Relaxed structures from a DFT study of S at the coincidence interface of Cu(111) with Mo(110)

They can include metastable forms and reference structures, such as a clean host or a free molecule. Learned potentials proposed many of the starting structures, and made any amorphous part.

A periodic cell (Cu119Mo64S), relaxed in r2SCAN with the first 36 atoms held:
184
Lattice="0 8.7579 0 -12.641 0 0 0 0.8356 21.565" pbc="T T T"
Mo -6.315 2.21 18.606
Mo -3.156 2.21 18.606
Mo -12.635 2.297 18.583
Mo -9.477 2.297 18.583
Mo -7.895 4.444 18.608
Mo -4.735 4.381 18.596
Mo -1.576 4.444 18.608
Mo -11.056 4.502 18.569
Mo -6.315 6.589 18.606
Mo -3.156 6.589 18.606
Mo -12.635 6.676 18.583
Mo -9.477 6.676 18.583
Mo -7.895 8.823 18.608
Mo -4.735 8.76 18.596
Mo -1.576 8.823 18.608
Mo -11.056 8.881 18.569
Cu -12.337 0.943 20.82
Cu -9.775 0.943 20.82
Cu -4.735 1.408 20.832
Cu -11.056 3.079 20.787
Cu -12.337 5.322 20.82
Cu -9.775 5.322 20.82
Cu -4.735 5.787 20.832
Cu -11.056 7.458 20.787
Cu -7.267 1.236 20.907
Cu -2.204 1.236 20.907
Cu -8.517 3.266 20.888
Cu -0.954 3.266 20.888
Cu -6.01 3.55 20.863
Cu -3.46 3.55 20.863
Cu -7.267 5.615 20.907
Cu -2.204 5.615 20.907
Cu -8.517 7.645 20.888
Cu -0.954 7.645 20.888
Cu -6.01 7.929 20.863
Cu -3.46 7.929 20.863
Cu -12.325 1.751 1.34
Cu -9.785 1.751 1.342
Cu -11.055 3.926 1.323
Cu -12.325 6.131 1.341
Cu -9.785 6.131 1.343
Cu -11.055 8.304 1.325
Cu -7.238 1.852 1.399
Cu -4.734 1.905 1.384
Cu -2.231 1.852 1.399
Cu -8.509 3.985 1.372
Cu -0.96 3.986 1.369
Cu -5.978 4.082 1.395
Cu -3.491 4.082 1.394
Cu -7.237 6.232 1.398
Cu -2.233 6.232 1.397
Cu -4.736 6.285 1.39
Cu -8.51 8.364 1.373
Cu -0.96 8.364 1.372
Cu -5.981 8.46 1.399
Cu -3.489 8.46 1.398
Cu -11.055 1.071 3.391
Cu -8.521 1.098 3.422
Cu -0.946 1.096 3.423
Cu -12.32 3.269 3.397
Cu -9.788 3.27 3.397
Cu -7.245 3.315 3.443
Cu -2.221 3.314 3.444
Cu -11.054 5.45 3.392
Cu -8.519 5.476 3.42
Cu -0.948 5.474 3.42
Cu -12.319 7.645 3.402
Cu -9.79 7.646 3.402
Cu -5.988 1.138 3.466
Cu -3.479 1.138 3.467
Cu -4.733 3.33 3.473
Cu -5.989 5.517 3.468
Cu -3.477 5.517 3.469
Cu -7.253 7.69 3.451
Cu -4.734 7.711 3.476
Cu -2.215 7.689 3.451
Cu -11.049 2.548 5.449
Cu -12.309 0.357 5.461
Cu -9.79 0.357 5.463
Cu -7.257 0.398 5.504
Cu -4.729 0.426 5.543
Cu -2.202 0.398 5.503
Cu -8.514 2.572 5.458
Cu -5.991 2.607 5.536
Cu -3.465 2.608 5.535
Cu -0.943 2.572 5.456
Cu -12.308 4.743 5.464
Cu -9.791 4.743 5.465
Cu -7.258 4.778 5.509
Cu -4.729 4.804 5.54
Cu -2.199 4.779 5.508
Cu -11.05 6.921 5.462
Cu -8.526 6.94 5.478
Cu -0.933 6.94 5.476
Cu -5.994 6.986 5.536
Cu -3.465 6.986 5.535
Cu -12.315 1.814 7.483
Cu -9.779 1.815 7.486
Cu -11.047 3.969 7.537
Cu -8.538 4.024 7.525
Cu -0.916 4.022 7.525
Cu -12.297 6.18 7.54
Cu -9.801 6.181 7.54
Cu -11.049 8.373 7.533
Cu -8.534 8.401 7.526
Cu -0.923 8.4 7.525
Cu -7.269 1.881 7.56
Cu -4.726 1.941 7.616
Cu -2.185 1.879 7.56
Cu -5.996 4.117 7.596
Cu -3.458 4.116 7.596
Cu -7.269 6.262 7.563
Cu -4.729 6.319 7.612
Cu -2.187 6.261 7.563
Cu -5.993 8.495 7.595
Cu -3.463 8.493 7.596
Cu -8.479 1.097 9.584
Cu -0.97 1.093 9.582
Cu -12.342 3.194 9.596
Cu -9.75 3.196 9.595
Cu -7.26 3.411 9.62
Cu -2.193 3.406 9.62
Cu -8.491 5.457 9.599
Cu -0.965 5.452 9.6
Cu -12.369 7.487 9.644
Cu -9.727 7.494 9.641
Cu -7.249 7.804 9.622
Cu -2.202 7.803 9.622
Cu -5.99 1.356 9.695
Cu -3.46 1.352 9.695
Cu -4.724 3.591 9.715
Cu -11.047 5.303 9.666
Cu -5.997 5.731 9.685
Cu -3.455 5.732 9.684
Cu -4.726 7.972 9.723
S -11.056 0.576 10.183
Mo -7.875 2.232 11.908
Mo -4.723 2.196 11.95
Mo -1.57 2.233 11.909
Mo -11.043 2.307 11.91
Mo -6.301 4.39 11.926
Mo -3.144 4.393 11.925
Mo -12.623 4.454 11.888
Mo -9.465 4.454 11.888
Mo -11.044 6.618 11.941
Mo -7.875 6.613 11.902
Mo -4.723 6.564 11.948
Mo -1.57 6.614 11.902
Mo -6.304 8.768 11.944
Mo -3.145 8.768 11.945
Mo -9.418 8.814 11.967
Mo -0.035 8.811 11.97
Mo -6.309 2.223 14.148
Mo -3.148 2.224 14.147
Mo -12.63 2.26 14.123
Mo -9.468 2.258 14.124
Mo -7.892 4.428 14.131
Mo -1.567 4.429 14.132
Mo -11.049 4.461 14.126
Mo -12.635 6.632 14.139
Mo -9.464 6.632 14.139
Mo -6.307 6.593 14.147
Mo -3.151 6.594 14.148
Mo -4.73 8.781 14.149
Mo -4.729 4.399 14.154
Mo -11.048 8.836 14.153
Mo -7.871 8.805 14.162
Mo -1.586 8.805 14.163
Mo -4.73 2.214 16.388
Mo -11.05 2.282 16.363
Mo -7.89 2.252 16.386
Mo -1.569 2.252 16.386
Mo -6.312 4.414 16.386
Mo -3.147 4.415 16.386
Mo -12.629 4.457 16.37
Mo -9.471 4.456 16.369
Mo -7.891 6.62 16.384
Mo -4.73 6.594 16.388
Mo -1.571 6.622 16.385
Mo -11.05 6.656 16.369
Mo -12.634 8.84 16.374
Mo -9.467 8.839 16.374
Mo -6.312 8.792 16.386
Mo -3.149 8.793 16.387

A periodic cell (Cu119Mo64S), relaxed in r2SCAN with the first 36 atoms held:
184
Lattice="0 8.7579 0 -12.641 0 0 0 0.8356 21.565" pbc="T T T"
Mo -6.315 2.21 18.606
Mo -3.156 2.21 18.606
Mo -12.635 2.297 18.583
Mo -9.477 2.297 18.583
Mo -7.895 4.444 18.608
Mo -4.735 4.381 18.596
Mo -1.576 4.444 18.608
Mo -11.056 4.502 18.569
Mo -6.315 6.589 18.606
Mo -3.156 6.589 18.606
Mo -12.635 6.676 18.583
Mo -9.477 6.676 18.583
Mo -7.895 8.823 18.608
Mo -4.735 8.76 18.596
Mo -1.576 8.823 18.608
Mo -11.056 8.881 18.569
Cu -12.337 0.943 20.82
Cu -9.775 0.943 20.82
Cu -4.735 1.408 20.832
Cu -11.056 3.079 20.787
Cu -12.337 5.322 20.82
Cu -9.775 5.322 20.82
Cu -4.735 5.787 20.832
Cu -11.056 7.458 20.787
Cu -7.267 1.236 20.907
Cu -2.204 1.236 20.907
Cu -8.517 3.266 20.888
Cu -0.954 3.266 20.888
Cu -6.01 3.55 20.863
Cu -3.46 3.55 20.863
Cu -7.267 5.615 20.907
Cu -2.204 5.615 20.907
Cu -8.517 7.645 20.888
Cu -0.954 7.645 20.888
Cu -6.01 7.929 20.863
Cu -3.46 7.929 20.863
Cu -12.325 1.736 1.341
Cu -9.786 1.736 1.343
Cu -11.056 3.911 1.326
Cu -12.325 6.115 1.345
Cu -9.786 6.114 1.345
Cu -11.055 8.289 1.327
Cu -7.239 1.837 1.399
Cu -2.232 1.837 1.399
Cu -4.736 1.886 1.384
Cu -8.51 3.971 1.376
Cu -0.961 3.971 1.375
Cu -5.983 4.062 1.396
Cu -3.49 4.063 1.395
Cu -7.239 6.214 1.398
Cu -2.233 6.214 1.398
Cu -4.737 6.264 1.383
Cu -8.511 8.349 1.373
Cu -0.959 8.349 1.372
Cu -5.982 8.443 1.395
Cu -3.489 8.443 1.395
Cu -11.056 1.047 3.397
Cu -8.527 1.069 3.423
Cu -0.943 1.069 3.424
Cu -12.319 3.242 3.404
Cu -9.794 3.242 3.404
Cu -11.056 5.424 3.402
Cu -8.526 5.45 3.426
Cu -0.946 5.449 3.426
Cu -12.319 7.62 3.406
Cu -9.792 7.621 3.405
Cu -7.258 7.66 3.447
Cu -2.211 7.659 3.448
Cu -5.993 1.104 3.462
Cu -3.476 1.104 3.463
Cu -7.258 3.28 3.451
Cu -4.735 3.298 3.464
Cu -2.214 3.28 3.453
Cu -5.992 5.481 3.463
Cu -3.477 5.482 3.464
Cu -4.734 7.672 3.457
Cu -12.307 0.324 5.474
Cu -9.799 0.324 5.474
Cu -7.271 0.355 5.505
Cu -4.73 0.36 5.511
Cu -2.19 0.355 5.505
Cu -11.053 2.51 5.472
Cu -8.538 2.523 5.484
Cu -0.926 2.524 5.483
Cu -5.998 2.559 5.518
Cu -3.464 2.558 5.518
Cu -12.309 4.701 5.476
Cu -9.797 4.701 5.476
Cu -7.27 4.733 5.5
Cu -2.194 4.734 5.501
Cu -4.731 4.756 5.533
Cu -11.053 6.888 5.474
Cu -8.535 6.903 5.485
Cu -6.001 6.939 5.517
Cu -3.46 6.94 5.517
Cu -0.928 6.903 5.485
Cu -9.806 1.747 7.549
Cu -4.731 1.847 7.546
Cu -8.549 3.974 7.542
Cu -0.916 3.972 7.544
Cu -0.909 8.349 7.541
Cu -8.551 8.35 7.538
Cu -12.298 1.747 7.552
Cu -7.273 1.836 7.556
Cu -2.189 1.834 7.557
Cu -11.053 3.925 7.565
Cu -6.006 4.043 7.564
Cu -3.458 4.042 7.566
Cu -12.296 6.126 7.554
Cu -9.806 6.127 7.55
Cu -7.276 6.205 7.554
Cu -2.185 6.204 7.556
Cu -4.73 6.267 7.579
Cu -11.051 8.302 7.562
Cu -6.005 8.435 7.571
Cu -3.455 8.434 7.571
Cu -8.508 1.042 9.607
Cu -0.955 1.034 9.612
Cu -6.014 1.26 9.629
Cu -3.446 1.252 9.625
Cu -2.159 3.347 9.608
Cu -7.304 3.356 9.608
Cu -8.522 5.415 9.607
Cu -0.94 5.405 9.611
Cu -7.272 7.75 9.611
Cu -2.186 7.74 9.61
Cu -11.052 0.876 9.685
Cu -12.316 3.103 9.668
Cu -9.785 3.107 9.664
Cu -11.049 5.256 9.691
Cu -6.04 5.715 9.666
Cu -3.418 5.708 9.664
Cu -12.328 7.488 9.659
Cu -9.772 7.495 9.653
Cu -4.729 7.907 9.687
S -4.73 3.848 10.167
Mo -7.892 2.238 11.91
Mo -4.721 2.177 11.929
Mo -1.551 2.244 11.915
Mo -11.041 2.287 11.927
Mo -12.621 4.473 11.925
Mo -9.463 4.468 11.922
Mo -7.896 6.619 11.9
Mo -1.549 6.623 11.902
Mo -11.042 6.675 11.924
Mo -12.618 8.849 11.912
Mo -9.466 8.845 11.909
Mo -6.303 8.778 11.909
Mo -3.142 8.782 11.909
Mo -6.348 4.419 11.979
Mo -3.101 4.42 11.979
Mo -4.724 6.617 11.956
Mo -6.307 2.227 14.137
Mo -3.148 2.228 14.139
Mo -12.628 2.266 14.135
Mo -9.468 2.265 14.136
Mo -11.049 4.465 14.131
Mo -6.312 6.611 14.149
Mo -3.142 6.612 14.149
Mo -12.626 6.653 14.135
Mo -9.468 6.651 14.135
Mo -11.047 8.846 14.136
Mo -7.885 8.815 14.133
Mo -4.727 8.784 14.142
Mo -1.57 8.816 14.133
Mo -7.902 4.441 14.158
Mo -4.727 4.408 14.165
Mo -1.553 4.443 14.159
Mo -7.89 2.247 16.385
Mo -4.728 2.217 16.383
Mo -1.568 2.248 16.386
Mo -11.049 2.284 16.369
Mo -6.312 4.417 16.387
Mo -3.146 4.418 16.388
Mo -12.631 4.464 16.372
Mo -9.467 4.463 16.374
Mo -7.887 6.635 16.384
Mo -4.729 6.599 16.387
Mo -1.571 6.636 16.385
Mo -11.049 6.663 16.368
Mo -12.633 8.843 16.372
Mo -9.467 8.843 16.372
Mo -6.307 8.8 16.383
Mo -3.15 8.799 16.383

A periodic cell (Cu119Mo64S), relaxed in r2SCAN with the first 36 atoms held:
184
Lattice="0 8.7579 0 -12.641 0 0 0 0.8356 21.565" pbc="T T T"
Mo -6.315 2.21 18.606
Mo -3.156 2.21 18.606
Mo -12.635 2.297 18.583
Mo -9.477 2.297 18.583
Mo -7.895 4.444 18.608
Mo -4.735 4.381 18.596
Mo -1.576 4.444 18.608
Mo -11.056 4.502 18.569
Mo -6.315 6.589 18.606
Mo -3.156 6.589 18.606
Mo -12.635 6.676 18.583
Mo -9.477 6.676 18.583
Mo -7.895 8.823 18.608
Mo -4.735 8.76 18.596
Mo -1.576 8.823 18.608
Mo -11.056 8.881 18.569
Cu -12.337 0.943 20.82
Cu -9.775 0.943 20.82
Cu -4.735 1.408 20.832
Cu -11.056 3.079 20.787
Cu -12.337 5.322 20.82
Cu -9.775 5.322 20.82
Cu -4.735 5.787 20.832
Cu -11.056 7.458 20.787
Cu -7.267 1.236 20.907
Cu -2.204 1.236 20.907
Cu -8.517 3.266 20.888
Cu -0.954 3.266 20.888
Cu -6.01 3.55 20.863
Cu -3.46 3.55 20.863
Cu -7.267 5.615 20.907
Cu -2.204 5.615 20.907
Cu -8.517 7.645 20.888
Cu -0.954 7.645 20.888
Cu -6.01 7.929 20.863
Cu -3.46 7.929 20.863
Cu -12.322 1.737 1.342
Cu -9.781 1.738 1.343
Cu -11.05 3.912 1.328
Cu -12.32 6.115 1.339
Cu -9.78 6.116 1.344
Cu -11.05 8.29 1.325
Cu -7.234 1.839 1.401
Cu -2.228 1.837 1.398
Cu -4.732 1.889 1.387
Cu -8.505 3.972 1.377
Cu -0.957 3.971 1.372
Cu -5.978 4.065 1.397
Cu -3.486 4.063 1.394
Cu -7.234 6.218 1.397
Cu -2.228 6.217 1.397
Cu -4.731 6.269 1.385
Cu -8.506 8.352 1.375
Cu -5.978 8.446 1.398
Cu -3.485 8.444 1.396
Cu -0.956 8.351 1.372
Cu -11.046 1.048 3.395
Cu -8.517 1.075 3.427
Cu -0.938 1.07 3.426
Cu -12.31 3.243 3.401
Cu -9.782 3.245 3.408
Cu -11.045 5.427 3.396
Cu -8.514 5.454 3.428
Cu -0.935 5.45 3.419
Cu -12.308 7.621 3.4
Cu -9.782 7.626 3.404
Cu -2.204 7.662 3.45
Cu -5.984 1.11 3.469
Cu -3.469 1.109 3.465
Cu -7.247 3.286 3.455
Cu -4.726 3.301 3.47
Cu -2.207 3.281 3.45
Cu -5.986 5.49 3.463
Cu -3.47 5.484 3.455
Cu -7.249 7.664 3.45
Cu -4.727 7.682 3.468
Cu -12.291 0.324 5.467
Cu -9.783 0.329 5.473
Cu -7.256 0.36 5.511
Cu -4.718 0.383 5.531
Cu -2.183 0.357 5.5
Cu -11.039 2.512 5.471
Cu -8.519 2.53 5.49
Cu -0.913 2.529 5.473
Cu -5.985 2.567 5.529
Cu -3.453 2.567 5.531
Cu -12.292 4.705 5.465
Cu -9.782 4.707 5.475
Cu -7.252 4.739 5.512
Cu -2.181 4.739 5.495
Cu -4.723 4.765 5.527
Cu -11.037 6.894 5.469
Cu -8.521 6.911 5.487
Cu -5.988 6.949 5.529
Cu -3.451 6.929 5.507
Cu -0.911 6.906 5.478
Cu -12.282 1.754 7.544
Cu -2.163 1.822 7.536
Cu -8.533 3.98 7.545
Cu -0.893 3.978 7.525
Cu -12.273 6.133 7.54
Cu -9.785 6.131 7.549
Cu -2.165 6.21 7.546
Cu -8.53 8.356 7.544
Cu -3.439 8.41 7.541
Cu -0.897 8.355 7.534
Cu -9.786 1.753 7.551
Cu -7.26 1.843 7.566
Cu -4.712 1.875 7.598
Cu -11.031 3.929 7.558
Cu -5.981 4.064 7.589
Cu -3.448 4.074 7.569
Cu -7.262 6.217 7.559
Cu -4.72 6.274 7.593
Cu -11.029 8.31 7.557
Cu -5.98 8.459 7.589
Cu -8.507 1.036 9.617
Cu -0.883 1.022 9.594
Cu -7.252 3.384 9.618
Cu -2.135 3.415 9.588
Cu -8.491 5.425 9.609
Cu -0.908 5.422 9.597
Cu -2.157 7.707 9.581
Cu -7.232 7.767 9.617
Cu -11.015 0.879 9.69
Cu -6.035 1.314 9.678
Cu -12.297 3.113 9.651
Cu -9.753 3.115 9.659
Cu -4.743 3.595 9.713
Cu -11.025 5.264 9.68
Cu -5.995 5.699 9.674
Cu -3.439 5.689 9.665
Cu -12.306 7.499 9.651
Cu -9.747 7.492 9.656
Cu -4.709 7.919 9.672
S -3.346 1.582 10.129
Mo -7.89 2.24 11.916
Mo -11.052 2.298 11.927
Mo -1.547 2.26 11.934
Mo -6.318 4.395 11.922
Mo -3.139 4.438 11.94
Mo -12.618 4.468 11.904
Mo -9.465 4.469 11.912
Mo -7.893 6.621 11.903
Mo -4.729 6.577 11.928
Mo -1.563 6.621 11.891
Mo -11.046 6.672 11.918
Mo -3.149 8.748 11.932
Mo -12.617 8.849 11.918
Mo -9.467 8.841 11.917
Mo -6.314 8.767 11.935
Mo -4.774 2.218 12.006
Mo -12.628 2.272 14.141
Mo -9.475 2.266 14.131
Mo -7.895 4.44 14.139
Mo -1.569 4.44 14.138
Mo -11.051 4.47 14.131
Mo -12.636 6.646 14.129
Mo -9.472 6.646 14.135
Mo -6.312 6.603 14.143
Mo -3.152 6.599 14.144
Mo -11.053 8.843 14.131
Mo -7.895 8.812 14.14
Mo -4.731 8.785 14.149
Mo -1.572 8.815 14.131
Mo -6.332 2.232 14.169
Mo -3.152 2.226 14.159
Mo -4.737 4.411 14.156
Mo -4.734 2.217 16.39
Mo -11.053 2.284 16.367
Mo -7.892 2.25 16.382
Mo -1.57 2.251 16.381
Mo -6.312 4.421 16.389
Mo -3.151 4.418 16.387
Mo -12.636 4.467 16.373
Mo -9.472 4.463 16.372
Mo -7.891 6.63 16.381
Mo -4.729 6.599 16.387
Mo -1.573 6.631 16.379
Mo -11.054 6.662 16.367
Mo -12.633 8.84 16.375
Mo -9.471 8.841 16.373
Mo -6.316 8.792 16.391
Mo -3.15 8.795 16.384

A periodic cell (Cu119Mo64S), relaxed in r2SCAN with the first 36 atoms held:
184
Lattice="0 8.7579 0 -12.641 0 0 0 0.8356 21.565" pbc="T T T"
Mo -6.315 2.21 18.606
Mo -3.156 2.21 18.606
Mo -12.635 2.297 18.583
Mo -9.477 2.297 18.583
Mo -7.895 4.444 18.608
Mo -4.735 4.381 18.596
Mo -1.576 4.444 18.608
Mo -11.056 4.502 18.569
Mo -6.315 6.589 18.606
Mo -3.156 6.589 18.606
Mo -12.635 6.676 18.583
Mo -9.477 6.676 18.583
Mo -7.895 8.823 18.608
Mo -4.735 8.76 18.596
Mo -1.576 8.823 18.608
Mo -11.056 8.881 18.569
Cu -12.337 0.943 20.82
Cu -9.775 0.943 20.82
Cu -4.735 1.408 20.832
Cu -11.056 3.079 20.787
Cu -12.337 5.322 20.82
Cu -9.775 5.322 20.82
Cu -4.735 5.787 20.832
Cu -11.056 7.458 20.787
Cu -7.267 1.236 20.907
Cu -2.204 1.236 20.907
Cu -8.517 3.266 20.888
Cu -0.954 3.266 20.888
Cu -6.01 3.55 20.863
Cu -3.46 3.55 20.863
Cu -7.267 5.615 20.907
Cu -2.204 5.615 20.907
Cu -8.517 7.645 20.888
Cu -0.954 7.645 20.888
Cu -6.01 7.929 20.863
Cu -3.46 7.929 20.863
Cu -12.333 1.748 1.341
Cu -9.794 1.749 1.344
Cu -11.063 3.924 1.325
Cu -12.333 6.127 1.34
Cu -9.794 6.128 1.342
Cu -11.063 8.303 1.326
Cu -2.242 1.848 1.395
Cu -7.247 1.851 1.401
Cu -4.746 1.901 1.387
Cu -8.519 3.984 1.377
Cu -0.968 3.982 1.37
Cu -5.991 4.079 1.396
Cu -3.498 4.077 1.395
Cu -7.244 6.232 1.399
Cu -2.241 6.227 1.393
Cu -4.747 6.281 1.384
Cu -8.518 8.364 1.375
Cu -0.969 8.361 1.371
Cu -5.992 8.458 1.401
Cu -3.499 8.456 1.393
Cu -11.072 1.065 3.397
Cu -8.539 1.095 3.427
Cu -0.963 1.09 3.421
Cu -12.336 3.262 3.399
Cu -9.808 3.264 3.403
Cu -2.232 3.301 3.445
Cu -11.071 5.447 3.393
Cu -8.532 5.477 3.418
Cu -0.964 5.471 3.419
Cu -12.335 7.641 3.399
Cu -9.804 7.642 3.399
Cu -2.232 7.679 3.443
Cu -6.009 1.133 3.472
Cu -3.496 1.128 3.462
Cu -7.27 3.309 3.453
Cu -4.754 3.326 3.467
Cu -6.008 5.511 3.47
Cu -3.501 5.511 3.458
Cu -7.271 7.688 3.455
Cu -4.751 7.703 3.471
Cu -9.804 4.74 5.447
Cu -12.332 0.348 5.465
Cu -9.815 0.351 5.467
Cu -7.287 0.395 5.516
Cu -4.755 0.415 5.54
Cu -2.224 0.382 5.495
Cu -11.075 2.535 5.464
Cu -8.552 2.559 5.483
Cu -6.019 2.602 5.535
Cu -3.497 2.596 5.516
Cu -0.956 2.552 5.473
Cu -12.329 4.733 5.457
Cu -7.286 4.772 5.516
Cu -4.755 4.796 5.54
Cu -2.233 4.77 5.48
Cu -11.073 6.923 5.465
Cu -8.552 6.939 5.485
Cu -0.952 6.934 5.476
Cu -6.019 6.98 5.533
Cu -3.489 6.975 5.527
Cu -12.332 1.799 7.528
Cu -9.828 1.789 7.536
Cu -2.229 1.867 7.533
Cu -11.058 3.976 7.505
Cu -8.571 4.014 7.542
Cu -0.956 4.023 7.487
Cu -12.321 6.157 7.537
Cu -9.829 6.172 7.532
Cu -2.216 6.239 7.543
Cu -8.569 8.393 7.54
Cu -0.946 8.38 7.531
Cu -7.299 1.881 7.568
Cu -4.765 1.928 7.605
Cu -6.026 4.111 7.598
Cu -3.491 4.097 7.581
Cu -7.299 6.259 7.568
Cu -4.758 6.312 7.608
Cu -11.082 8.352 7.555
Cu -6.029 8.49 7.597
Cu -3.49 8.48 7.586
Cu -1.034 0.985 9.582
Cu -8.534 1.089 9.599
Cu -9.753 3.162 9.632
Cu -7.276 3.434 9.637
Cu -2.255 3.405 9.585
Cu -11.058 5.314 9.633
Cu -8.546 5.461 9.598
Cu -0.994 5.476 9.572
Cu -12.354 7.515 9.649
Cu -9.785 7.535 9.639
Cu -2.261 7.746 9.604
Cu -7.29 7.805 9.627
Cu -11.044 0.88 9.684
Cu -3.498 1.339 9.674
Cu -6.033 1.359 9.697
Cu -4.766 3.581 9.72
Cu -6.034 5.736 9.69
Cu -3.489 5.691 9.671
Cu -4.763 7.961 9.711
S -12.505 2.827 10.166
Mo -7.874 2.233 11.917
Mo -1.584 2.216 11.943
Mo -6.287 4.394 11.938
Mo -3.137 4.388 11.929
Mo -12.607 4.5 11.923
Mo -9.442 4.46 11.91
Mo -7.869 6.61 11.902
Mo -4.71 6.568 11.938
Mo -1.551 6.615 11.888
Mo -11.032 6.661 11.901
Mo -12.614 8.8 11.932
Mo -9.443 8.84 11.903
Mo -6.291 8.763 11.934
Mo -3.132 8.772 11.918
Mo -4.71 2.182 11.956
Mo -10.986 2.265 11.984
Mo -6.299 2.22 14.144
Mo -7.876 4.433 14.139
Mo -4.717 4.404 14.15
Mo -1.558 4.431 14.129
Mo -11.038 4.46 14.13
Mo -12.62 6.648 14.132
Mo -9.46 6.641 14.127
Mo -6.299 6.597 14.148
Mo -3.135 6.6 14.141
Mo -11.034 8.834 14.139
Mo -7.875 8.803 14.138
Mo -1.562 8.806 14.14
Mo -3.149 2.218 14.162
Mo -12.619 2.262 14.152
Mo -9.438 2.258 14.16
Mo -4.721 8.775 14.151
Mo -7.883 2.247 16.38
Mo -4.723 2.215 16.387
Mo -1.566 2.25 16.383
Mo -11.041 2.282 16.371
Mo -6.304 4.414 16.386
Mo -3.143 4.418 16.39
Mo -12.625 4.463 16.37
Mo -9.462 4.465 16.377
Mo -7.884 6.627 16.381
Mo -4.721 6.594 16.385
Mo -1.561 6.627 16.381
Mo -11.046 6.657 16.366
Mo -12.626 8.839 16.375
Mo -9.462 8.833 16.376
Mo -6.304 8.793 16.386
Mo -3.143 8.79 16.389
